Simulation summary

According to r2SCAN+rVV10, the band of the bend of OH bonded to Si (the highest in wavenumber of 3 such; one mode per cell) on amorphous SiO2 with 4.1 OH per nm² (1.5 nm² cell) (remark: such values missed their lab check in r2SCAN+rVV10; one small patch, and a learned potential made the glass) has a harmonic wavenumber of 1143 cm-1 and a harmonic wavenumber with D in place of H of 831 cm-1.